DFT results

| Compound | System | Theory | Remark | Hill-averaged bulk modulus [GPa] | Isotropic aggregate shear modulus, (GV + GR)/2 [GPa] |
|---|---|---|---|---|---|
| monoclinic (P21/c) HfO2 with Tb on 18.8% of the cation sites and compensating vacancies on 4.69% of the O sites | stress-free, one quasi-random Hf26Tb6O61 cell | r2SCAN+rVV10 | not checked against measurements | 186 | 88 |